First-principles data

When Mg4ZnHgO6 (C2/m) is calculated with HSE06, the mean interatomic distance between magnesium and its 6 nearest neighbouring atoms is 2.147 Å and the mean interatomic distance between zinc and its 6 nearest neighbouring atoms is 2.169 Å. When CaMgHfZrN4 (P2/m) is calculated with HSE06, the mean interatomic distance between magnesium and its 6 nearest neighbouring atoms is 2.388 Å and the mean interatomic distance between calcium and its 6 nearest neighbouring atoms is 2.407 Å. When ordered Mg0.25Zn0.75GeO3 (C2) is calculated with r2SCAN, the mean interatomic distance between magnesium and its 6 nearest neighbouring atoms is 2.086 Å and the mean interatomic distance between zinc and its 6 nearest neighbouring atoms is 2.132 Å.